DFT results

Crystal & Symmetry & System & Method & Remark & Specific surface energy [J/m²] & observed \\
\hline
Ti2In & Cmcm & (010) surface, 14.4 Å film & GGA-PBEsol & - & 1.56 & - \\
KVSe2 & P63/mmc & (11-20) surface, 3.5 Å film & GGA-PBEsol & doubtful: the cells may differ in a second way, such as a distortion that only some of them made, so their differences needn't come from the stated change & 0.49 & - \\
orthorhombic InAlPAs & Pmn2$_{1}$ & (100) facet, 10.2 Å thick film & GGA-PBEsol & - & 0.74 & - \\
hexagonal ordered InP$_{0.5}$As$_{0.5}$ & P$\bar{6}$m2 & (11$\bar{2}$0) facet, 9.7 Å thick film & r2SCAN+rVV10 & doubtful: it includes the strain energy of another functional's geometry & 0.76 & - \\
tetragonal Zr$_{4}$Zn$_{3}$Al & P4/mmm & (110) facet, 10.8 Å thick film & r2SCAN+SOC & doubtful: it includes the strain energy of another functional's geometry & 1.73 & - \\
orthorhombic thallium(I) fluoride (TlF) & Pmmn & (010) facet, 4.4 Å thick film & WC & doubtful: it includes the strain energy of another functional's geometry & 0.18 & - \\
orthorhombic Zr$_{2}$PtSi$_{2}$ & Immm & (100) facet, 7.6 Å thick film & GGA-PBEsol & - & 2.43 & - \\
tetragonal LiSr$_{2}$RuO$_{6}$ & I4/m & (100) facet, 10.9 Å thick film & GGA-PBEsol & - & 1.07 & - \\
theta-Al2O3 & C2/m & (100) surface, 11.5 Å film & revTPSS & doubtful: it includes the strain energy of another functional's geometry & 0.72 & Al2O3 (phase not stated): mean surface energy 0.905 J/m² (face) \\
cubic zinc peroxide & - & (001) facet, 4.9 Å thick film & TM & doubtful: it includes the strain energy of another functional's geometry & 0.85 & - \\
tetragonal GaAl$_{4}$As$_{2}$Sb$_{3}$ & I$\bar{4}$m2 & (100) facet, 6.3 Å thick film & r2SCAN+SOC & doubtful: it includes the strain energy of another functional's geometry & 0.71 & - \\
MgZr3Pt2PdAl2 & Amm2 & (110) surface, 3.5 Å film & GGA-PBEsol & - & 1.86 & - \\
tetragonal Rh$_{5}$Cu & P4/mmm & (110) facet, 7.6 Å thick film & r²SCAN & - & 2.55 & - \\
orthorhombic CuBiSF$_{2}$ & Cmcm & (100) facet, 3.8 Å thick film & HSE & - & 0.13 & - \\
monoclinic TiTa$_{5}$ & P2$_{1}$/m & (100) facet, 10.7 Å thick film & PET-MAD-S 1.6 (machine-learned potential) & - & 2.82 & - \\
orthorhombic SrZnGa$_{2}$ & Cmcm & (001) facet, 13.4 Å thick film & r2SCAN+SOC & doubtful: it includes the strain energy of another functional's geometry & 0.41 & - \\
orthorhombic Au$_{4}$ZnGe & Fddd & (010) facet, 4.5 Å thick film & GGA-PBEsol & - & 0.97 & - \\
Ta2AgAl3 & P63/mmc & (10-10) surface, 13.4 Å film & GGA-PBEsol & - & 2.18 & - \\
MgSc2O & R3m & (11-20) surface, 9.6 Å film & r²SCAN & - & 1.18 & - \\
orthorhombic copper(II) molybdate (CuMoO$_{4}$) & Cmcm & (100) facet, 8.4 Å thick film & r²SCAN & - & 1.60 & - \\
rhombohedral Sr$_{2}$IrZn & R3m & (11$\bar{2}$0) facet, 6.5 Å thick film & r²SCAN & - & 0.77 & - \\
hexagonal RhAl$_{3}$ & P6$_{3}$/mmc & (0001) facet, 15.5 Å thick film & rev-vdW-DF2 & doubtful: it includes the strain energy of another functional's geometry & 1.53 & - \\
YHOSe & P21/m & (010) surface, 11.8 Å film & GGA-PBEsol & - & 0.70 & - \\
trigonal Ag$_{5}$Cu$_{4}$ & P$\bar{3}$m1 & (10$\bar{1}$0) facet, 9.6 Å thick film & r2SCAN+SOC & doubtful: it includes the strain energy of another functional's geometry & 1.03 & - \\
YHg3 & P63/mmc & (10-10) surface, 11.3 Å film & PET-OMAD-S (machine-learned potential) & - & 0.83 & - \\
tetragonal ScZrRuAg & P4mm & (110) facet, 9.0 Å thick film & PET-OMat-S (machine-learned potential) & - & 1.30 & - \\
Ir3PtGa4 & P4/mmm & (110) surface, 4.1 Å film & GGA-PBEsol & - & 1.87 & - \\
Heusler TiNi$_{2}$Sn & - & (110) facet, 4.3 Å thick film & HSE12s+SOC & doubtful: it includes the strain energy of another functional's geometry & 1.76 & - \\
cubic chromium metal (Cr) & Pm$\bar{3}$n & (111) facet, 4.2 Å thick film & r²SCAN & doubtful & 2.22 & Cr (phase not stated): mean surface energy 2.3 J/m² (at melting point) \\
cubic Ni$_{6}$In$_{2}$C & Fm$\bar{3}$m & (111) facet, 17.3 Å thick film & GGA-PBEsol & - & 1.53 & - \\
tetragonal CaMnRhP$_{2}$ & I$\bar{4}$m2 & (100) facet, 7.9 Å thick film & MS-B86bl & doubtful: it includes the strain energy of another functional's geometry & 1.32 & - \\
tetragonal BPSe$_{4}$ & I$\bar{4}$ & (100) facet, 11.2 Å thick film & GGA-PBEsol & - & 0.34 & - \\